Within r2SCAN+rVV10, the etch step (*Ge)(*GeH)2Ge(OH) + HF(g) → (*Ge)(*GeH)GeF(OH) + *GeH2 (HF breaking the Ge-Ge chain bond) on hydrogen-terminated germanium (110) with one Ge-H bond per top-layer atom (1.36 nm² cell) is found to have a zero-point correction to the activation barrier (from the adsorbed state) of -0.15 eV, a zero-point correction to the transition-state energy (relative to the separated reactants) of -0.07 eV, a zero-point correction to the adsorption energy before reaction of 0.08 eV and a zero-point correction to the reaction energy (from the separated reactants to the product) of 0.02 eV.

The ligand transfer Cl* + HBr → Br* + HCl, which hands Br to a top Ni atom (originally bonded to 5 Cl) on NiCl2(10-14) slab (1.44 nm² cell) was studied in r2SCAN+rVV10 (remark: the saddle may be that of another motion), where its zero-point correction to the activation barrier (from the adsorbed state) equals 0.00 eV and its zero-point correction to the transition-state energy (relative to the separated reactants) equals 0.03 eV.

Within r2SCAN+rVV10, the etch step *HfBr3 + HBr(g) → *HfBr3-Br + H (on 1 O), where Br is shared with Hf and Hf (HBr splitting its H-Br bond; once the site has reacted with 3 HBr) on bare a-HfO2 slab (1.19 nm² cell) (remark: one patch of a glass that a learned potential made; the saddle covers only a later part of the step; the saddle may be that of another motion) is found to have a zero-point correction to the activation barrier (from the start of the path) of -0.01 eV and a zero-point correction to the transition-state energy (relative to the separated reactants) of 0.11 eV.

Within r2SCAN+rVV10, the ligand transfer F* + AlCl(CH3)2 → CH3* + AlFCl(CH3), which hands CH3 to a top Sr atom (originally bonded to 7 F) on SrF2(111) slab (1.29 nm² cell) is found to have a zero-point correction to the activation barrier (from the adsorbed state) of -0.04 eV, a zero-point correction to the transition-state energy (relative to the separated reactants) of 0.03 eV, a zero-point correction to the adsorption energy before reaction of 0.07 eV and a zero-point correction to the reaction energy (from the separated reactants to the separated products) of -0.04 eV.